Calculated properties

## tetragonal Ba₂NiPtRu₂Ge₄ (P4̄m2), +2.25% biaxial strain in the (001) plane, other dimensions held
r2SCAN results
density of states within about 0.2 eV of the Fermi energy: 0.379 states/eV per atom
average in-plane normal stress (+ tensile, − compressive): 4.137 GPa

## NiGeO2 (P4/nmm)
rev-vdW-DF2 results
density of states within about 0.2 eV of the Fermi energy: 0.193 states/eV per atom